DFT results

Co4B6O13 in I-43m, #217
functional: r²SCAN+U
elastic constant (C11): 309 GPa
elastic constant (C12): 141 GPa
elastic constant (C44): 101 GPa

Ga6RhCa in P4/mmm, #123
functional: r2SCAN
elastic constant (C11): 129 GPa
elastic constant (C12): 39.7 GPa
elastic constant (C13): 67.2 GPa
elastic constant (C33): 124 GPa
elastic constant (C44): 30.0 GPa
elastic constant (C66): 28.4 GPa

purple plague (gold dialuminide)
functional: r2SCAN
elastic constant (C11): 161 GPa
elastic constant (C12): 98.4 GPa
elastic constant (C44): 52.5 GPa

TaMnS4 in C2/m, #12
functional: r²SCAN+rVV10
elastic constant (C44): 31.8 GPa
elastic constant (C55): 27.6 GPa
elastic constant (C66): 18.9 GPa
elastic constant (C15): -6.0 GPa
elastic constant (C25): -6.6 GPa
elastic constant (C35): -29.4 GPa

Ga2La8Ge in C2/m, #12
functional: r2SCAN
elastic constant (C44): 28.3 GPa
elastic constant (C55): 4.5 GPa
elastic constant (C66): 17.1 GPa
elastic constant (C15): -0.4 GPa
elastic constant (C25): -1.6 GPa
elastic constant (C35): 0.2 GPa

Cr2Zn2O7 in Cm, #8
functional: r²SCAN+U
elastic constant (C44): 53.6 GPa
elastic constant (C55): 35.5 GPa
elastic constant (C66): 28.6 GPa
elastic constant (C15): 29.4 GPa
elastic constant (C25): 15.9 GPa
elastic constant (C35): 20.4 GPa

CdHgTe2 in I-42d, #122
functional: r²SCAN+rVV10
elastic constant (C11): 53.1 GPa
elastic constant (C12): 37.8 GPa
elastic constant (C13): 37.9 GPa
elastic constant (C33): 53.3 GPa
elastic constant (C44): 19.7 GPa
elastic constant (C66): 19.6 GPa

Ga6Zr5 in Cmmm, #65
functional: r2SCAN
elastic constant (C11): 223 GPa
elastic constant (C12): 51.7 GPa
elastic constant (C13): 102 GPa
elastic constant (C22): 272 GPa
elastic constant (C23): 68.1 GPa
elastic constant (C33): 158 GPa

BiCaO2I in Cmcm, #63
functional: r2SCAN
elastic constant (C11): 113 GPa
elastic constant (C12): 19.0 GPa
elastic constant (C13): 30.1 GPa
elastic constant (C22): 52.2 GPa
elastic constant (C23): 24.1 GPa
elastic constant (C33): 131 GPa

C22H20N2O3 in P1, #1
functional: r²SCAN+rVV10
elastic constant (C44): 6.3 GPa
elastic constant (C55): 5.4 GPa
elastic constant (C66): 7.7 GPa
elastic constant (C14): -1.4 GPa
elastic constant (C15): -0.1 GPa
elastic constant (C16): -1.6 GPa

Y4CI5 in C2/m, #12
functional: r²SCAN+rVV10
elastic constant (C44): 20.9 GPa
elastic constant (C55): 19.3 GPa
elastic constant (C66): 22.5 GPa
elastic constant (C15): -1.4 GPa
elastic constant (C25): -3.9 GPa
elastic constant (C35): -4.2 GPa

Ga3Ir2Ca2 in C2/m, #12
functional: r2SCAN
elastic constant (C44): 87.7 GPa
elastic constant (C55): 43.1 GPa
elastic constant (C66): 32.4 GPa
elastic constant (C15): -3.4 GPa
elastic constant (C25): 15.1 GPa
elastic constant (C35): 31.2 GPa

Gd(SO4)F in Pnma
functional: r2SCAN
elastic constant (C44): 22.2 GPa
elastic constant (C55): 57.8 GPa
elastic constant (C66): 11.9 GPa

CaGeP2O8 in C2/c, #15
functional: r2SCAN
elastic constant (C46): 8.1 GPa

SrGeP2O8 in C2/c, #15
functional: r2SCAN
elastic constant (C46): 5.2 GPa

ZnBaSe2 in Pnma, #62
functional: r²SCAN+rVV10
elastic constant (C11): 53.7 GPa
elastic constant (C12): 24.8 GPa
elastic constant (C13): 38.2 GPa
elastic constant (C22): 78.3 GPa
elastic constant (C23): 28.2 GPa
elastic constant (C33): 60.7 GPa